Computed values

* C3 Ge2 Si5 (space group #119), pressure: 6 GPa: DFT (PBE) (remark: doubtful: the k-mesh, or the interpolation on it, may be too coarse) near-Fermi-level density of states (DOS, window half-width ≈ 0.2 eV) 0.164 states/eV per atom
* tetrataenite (NiFe), -0.5% equibiaxial strain in (001): DFT (PBE) near-Fermi-level density of states (DOS, window half-width ≈ 0.2 eV) 0.627 states/eV per atom, average Fermi velocity 4.546 10⁵ m/s, degree of spin polarisation around EF -44.71 %, max. atomic spin moment ms 2.647 μ_B, strain-induced change in total energy 0.676 meV per atom, direction-averaged in-plane stress σip (positive for tension) -1.528 GPa [lab value: unstrained Fe0.5Ni0.5 (alloy, Fm-3m): ordered moment 2.54 μB (single crystal, for Fe, 300 K, disordered, neutron scattering)]